We ran scalar-relativistic CCSD(T) on a two-atom system of uncharged Cu and Ru in free space (lowest electronic state found, relative to the separate atoms) (remark: not checked against measurements) and found that its interaction potential at an internuclear distance of 0.3 Å is 8121.1 eV, its interaction potential at an internuclear distance of 0.35 Å is 5459.0 eV, its interaction potential at an internuclear distance of 0.4 Å is 3777.9 eV, its interaction potential at an internuclear distance of 0.45 Å is 2701.3 eV, its interaction potential at an internuclear distance of 0.5 Å is 1986.8 eV and its interaction potential at an internuclear distance of 0.6 Å is 1043.8 eV.
When a two-atom system of uncharged Cl and Ar in free space (lowest electronic state found, relative to the separate atoms) is calculated with scalar-relativistic MP2 (remark: not checked against measurements), the interaction potential at an internuclear distance of 3 Å is 0.009 eV.
We ran scalar-relativistic MP2 on a two-atom system of uncharged Sr and Sn in free space (lowest electronic state found, relative to the separate atoms) (remark: not checked against measurements) and found that its interaction potential at an internuclear distance of 0.4 Å is 5331.1 eV, its interaction potential at an internuclear distance of 0.45 Å is 3775.3 eV, its interaction potential at an internuclear distance of 0.5 Å is 2766.9 eV, its interaction potential at an internuclear distance of 0.6 Å is 1598.6 eV, its interaction potential at an internuclear distance of 0.7 Å is 964.7 eV and its interaction potential at an internuclear distance of 0.8 Å is 582.0 eV.
When an isolated pair of neutral Rb and I atoms (lowest electronic state found, relative to the separate atoms) is calculated with scalar-relativistic MP2 (remark: not checked against measurements), the interaction potential at an internuclear distance of 0.4 Å is 5397.7 eV, the interaction potential at an internuclear distance of 0.45 Å is 3839.9 eV, the interaction potential at an internuclear distance of 0.5 Å is 2832.4 eV, the interaction potential at an internuclear distance of 0.6 Å is 1652.3 eV, the interaction potential at an internuclear distance of 0.7 Å is 995.8 eV and the interaction potential at an internuclear distance of 0.8 Å is 606.7 eV.